First-principles data

- W₃S₄Se₂, 2D form, uniaxial strain ε_xx = -1.5%, x ∥ shortest lattice vector: PBEsol strain energy E_s 3.121 meV per atom, σ_2D (uniaxial, tensile positive) -2.248 N/m
- Nb2AsP (Pc), +1.5% uniaxial strain along [001], other dimensions held: MACE-MPA-0 (machine-learned potential) strain energy E_s 3.196 meV per atom, uniaxial stress (tension positive) 4.048 GPa
- lead hafnium zirconium oxide (Pb₂HfZrO₆) (R3m), +1% [112̄0] uniaxial strain: MACE-MPA-0 (machine-learned potential) strain energy E_s 0.829 meV per atom, uniaxial stress (tension positive) 1.756 GPa
- intermetallic CeNi₄Cd (F4̄3m), uniaxial [001] strain of +1.5%, laterally clamped: PBE strain energy E_s 1.704 meV per atom, uniaxial stress (tension positive) 2.602 GPa
- rutile NiF2 (P42/mnm), +1% biaxial strain in the (001) plane: CHGNet 0.3.0 (machine-learned potential) strain energy E_s 0.611 meV per atom, mean in-plane normal stress in the tension-positive convention 0.883 GPa
- Sb₂SSeTe (R3m), under biaxial strain of -0.75% in the (0001) plane: PBE+D3(BJ) strain energy E_s 0.881 meV per atom, mean in-plane normal stress in the tension-positive convention -0.696 GPa
- zinc-blende InAs (F4̄3m), uniaxial [001] strain of +2%, laterally clamped: PBE+D3(BJ)+SOC strain energy E_s 2.769 meV per atom, uniaxial stress (tension positive) 1.505 GPa
- GaAl2N3 (Immm), +2% biaxial strain in the (001) plane, other dimensions held: PBE strain energy E_s 13.04 meV per atom, mean in-plane normal stress in the tension-positive convention 11.43 GPa
- ordered W₀.₅Mo₀.₅S₂, 2D form, uniaxially strained in-plane by +6%, normal to a shortest lattice vector: GFN1-xTB (tight binding) strain energy E_s 27.75 meV per atom, σ_2D (uniaxial, tensile positive) 4.604 N/m
- zinc-blende InBi, under biaxial strain of +3% in the (110) plane, other dimensions fixed: PET-OMat-S (machine-learned potential) strain energy E_s 14.14 meV per atom, mean in-plane normal stress in the tension-positive convention 1.832 GPa
- GaAlP2 (R3m), +1.2% biaxial strain in the (0001) plane: GFN1-xTB (tight binding) strain energy E_s 2.936 meV per atom, mean in-plane normal stress in the tension-positive convention 1.758 GPa
- strontium iron niobium oxide (Sr₂FeNbO₆) (P4/mmm), under biaxial strain of +4.5% in the (110) plane: MACE-MPA-0 (machine-learned potential) strain energy E_s 40.24 meV per atom, mean in-plane normal stress in the tension-positive convention 10.30 GPa
- In4PAs3 (Cmm2), +3.6% biaxial strain in the (100) plane, other dimensions held: PET-OMAD-S+D3(BJ) (machine-learned potential) strain energy E_s 28.25 meV per atom, mean in-plane normal stress in the tension-positive convention 4.368 GPa
- Mo₄SSe₆Te (Pm), +1.5% [010] uniaxial strain: PBE+D3(BJ) strain energy E_s 2.205 meV per atom, uniaxial stress (tension positive) 2.413 GPa
- Ti₃GeO₈ (Cmmm), under biaxial strain of +2.4% in the (010) plane, other dimensions fixed: MACE-MPA-0 (machine-learned potential) strain energy E_s 20.00 meV per atom, mean in-plane normal stress in the tension-positive convention 12.11 GPa
- Pb6OTe5 (C2/m), +1.2% biaxial strain in the (001) plane: PET-OMat-S (machine-learned potential) strain energy E_s 1.082 meV per atom, mean in-plane normal stress in the tension-positive convention 0.421 GPa